## niobium trisulfide-I, absolute temperature 300 K
r²SCAN+rVV10 results
lattice thermal conductivity (a): 15 W/(m K)
lattice thermal conductivity (b): 21 W/(m K)
lattice thermal conductivity (c): 1.8 W/(m K)

## Ba2InIrO6 in C2/m, monoclinic
PBEsol+U results
remark: has imaginary modes; without LO-TO splitting
top optical phonon: 760 cm⁻¹

## O14P4Rh2Sr in P-1, triclinic
r²SCAN + SOC results
undoped conductivity over relaxation time (900 K): 0.00014 ×10¹⁸ per Ω m s

## BiCuP2Se6 in R-3, holes
r²SCAN + SOC results
remark: The undoped crystal's own electrons and holes change the coefficient by 10 μV/K or more up to 10¹⁸ per cm³ at 900 K, and the second set's often at heavier doping and lower temperature too. Those values hang on the gap, and on giving electrons and holes the same relaxation time. r2SCAN usually makes a gap too narrow. HSE06 gives these bands a gap of 1.61 eV
highest power factor over relaxation time (300 K): 13 ×10¹⁰ W/(m K² s)
highest power factor over relaxation time (600 K): 18 ×10¹⁰ W/(m K² s)
highest power factor over relaxation time (900 K): 21 ×10¹⁰ W/(m K² s)

## AlLi3O5Si in Pna2_1, orthorhombic
DFT (r2SCAN) results
mean phonon frequency (Li): 420 cm-1
mean phonon frequency (Al): 483 cm-1
mean phonon frequency (Si): 587 cm-1
mean phonon frequency (O): 501 cm-1

## chalcopyrite magnesium germanium arsenide
DFT (r2SCAN) results
compliances at 0 K (S11 + S12): 13.9 1/TPa
compliances at 0 K (S13): -9.01 1/TPa
compliances at 0 K (S33): 25.4 1/TPa

## AuCr4GaS8 in F-43m, cubic, absolute temperature 600 K
DFT (r2SCAN) results
lattice thermal conductivity: 2.1 W/(m K)
isotopically pure lattice thermal conductivity: 2.1 W/(m K)
lattice thermal conductivity in 100 nm grains: 1.6 W/(m K)
lattice thermal diffusivity: 0.96 mm²/s
isochoric heat capacity: 2.20 MJ/(m³ K)
heat capacity weighted anharmonic linewidth percent of frequency: 2.8

## B4BaS7 in Pmn2_1, orthorhombic, absolute temperature 300 K
DFT (r2SCAN) results
lattice thermal conductivity: 5.8 W/(m K)
isotopically pure lattice thermal conductivity: 6.0 W/(m K)
lattice thermal conductivity in 100 nm grains: 3.4 W/(m K)
lattice thermal diffusivity: 3.2 mm²/s
isochoric heat capacity: 1.84 MJ/(m³ K)
heat capacity weighted anharmonic linewidth percent of frequency: 0.97

## Mn3O8Pt in R-3m, rhombohedral, absolute temperature 300 K
r²SCAN+U+rVV10 results
frequency below which heat is carried (50%): 91 cm-1
frequency below which heat is carried (90%): 215 cm-1

## B2GeO6Sr in R-3, rhombohedral, absolute temperature 600 K
DFT (r2SCAN) results
frequency below which heat is carried (50%): 73 cm-1
frequency below which heat is carried (90%): 231 cm-1

## chalcopyrite CdSb2Si
r²SCAN + SOC results
remark: The undoped crystal's own electrons and holes change the coefficient by 10 μV/K or more up to 10¹⁹ per cm³ at 900 K, and the second set's often at heavier doping and lower temperature too. Those values hang on the gap, and on giving electrons and holes the same relaxation time. r2SCAN usually makes a gap too narrow. HSE06 gives these bands a gap of 0.84 eV
undoped Seebeck coefficient with scattering by density of states (300 K): -838 μV/K
undoped Seebeck coefficient with scattering by density of states (600 K): -425 μV/K
undoped Seebeck coefficient with scattering by density of states (900 K): -271 μV/K

## GdLu7O12 in I212121, at 300 K
DFT (r2SCAN) results
lattice thermal conductivity: 12 W/(m K)
isotopically pure lattice thermal conductivity: 12 W/(m K)
lattice thermal conductivity in 100 nm grains: 5.6 W/(m K)
lattice thermal diffusivity: 5.0 mm²/s
isochoric heat capacity: 2.38 MJ/(m³ K)
heat capacity weighted anharmonic linewidth percent of frequency: 1.3

## ordered GeSe0.25S0.75 in P-1, triclinic
HSE06 + SOC results
undoped conductivity over relaxation time (900 K): 0.00078 ×10¹⁸ per Ω m s

## Sr2SnIrO6 in P21/c
hybrid DFT (HSE06) results
electronic permittivity: 5.06
refractive index: 2.25
birefringence: 0.066
reflectance below the gap: 0.148
electronic polarisability: 17.6 Å³ per formula unit

## Ba4C3Cs3F5O9 in P6_3mc, hexagonal
DFT (r2SCAN) results
percent change of axes for 1 percent of volume (a): 0.38
percent change of axes for 1 percent of volume (c): 0.23

## Ag2BaS3SeSi in P1, triclinic, mobile electrons
r²SCAN + SOC results
Seebeck coefficient at 900 K (doping 1e+18 per cm³): -494 μV/K
Seebeck coefficient at 900 K (doping 1e+19 per cm³): -301 μV/K
Seebeck coefficient at 900 K (doping 1e+20 per cm³): -143 μV/K